DFT results

| Crystal | Symmetry | Functional | Result |
|---|---|---|---|
| GaNi2RhSc4 | R-3m | r2SCAN meta-GGA | average Bader volume of Sc 10.9 Å^3; average Bader volume of Ni 20.4 Å^3; average Bader volume of Rh 25.5 Å^3; average Bader volume of Ga 23.5 Å^3 |
| CuLaPtSn2 | P4/nmm | r2SCAN meta-GGA | average Bader volume of La 23.2 Å^3; average Bader volume of Pt 26.4 Å^3; average Bader volume of Cu 17.2 Å^3; average Bader volume of Sn 22.0 Å^3 |
| NiPtO4 | I41md | r2SCAN+U | average Bader volume of Ni 7.7 Å^3; average Bader volume of Pt 11.5 Å^3; average Bader volume of O 10.5 Å^3 |
| Br9P2Rb3 | P-3m1 | r2SCAN+rVV10 | average Bader volume of Rb 28.5 Å^3; average Bader volume of P 14.1 Å^3; average Bader volume of Br 35.3 Å^3 |
| FeZn8 | I4/mmm | r2SCAN meta-GGA | average Bader volume of Fe 13.2 Å^3; average Bader volume of Zn 13.7 Å^3 |
| H3Hg2S2 | P1 | r2SCAN+rVV10 | average Bader volume of Hg 30.2 Å^3; average Bader volume of H 6.7 Å^3; average Bader volume of S 28.8 Å^3 |
| C3Cr2Mn4Zn3 | C2/c | r2SCAN meta-GGA | average Bader volume of Cr 10.1 Å^3; average Bader volume of Mn 10.3 Å^3; average Bader volume of Zn 15.5 Å^3; average Bader volume of C 9.6 Å^3 |
| MnPdPtSc | F-43m | r2SCAN meta-GGA | average Bader volume of Sc 9.8 Å^3; average Bader volume of Mn 11.9 Å^3; average Bader volume of Pd 19.8 Å^3; average Bader volume of Pt 23.9 Å^3 |
| Al2O9Sr3V | P-3m1 | r2SCAN meta-GGA | average Bader volume of Sr 14.6 Å^3; average Bader volume of Al 3.1 Å^3; average Bader volume of V 6.1 Å^3; average Bader volume of O 12.0 Å^3 |
| FOY | Pbca | r2SCAN meta-GGA | average Bader volume of Y 12.1 Å^3; average Bader volume of O 14.6 Å^3; average Bader volume of F 12.6 Å^3 |
| CCr2Ir | P63/mmc | r2SCAN meta-GGA | average Bader volume of Cr 8.6 Å^3; average Bader volume of Ir 17.9 Å^3; average Bader volume of C 9.2 Å^3 |
| C28H26CuN4O10 | P-1 | r2SCAN+rVV10 | average Bader volume of N 14.8 Å^3; average Bader volume of H 4.9 Å^3; average Bader volume of Cu 9.4 Å^3; average Bader volume of C 9.7 Å^3; average Bader volume of O 17.3 Å^3 |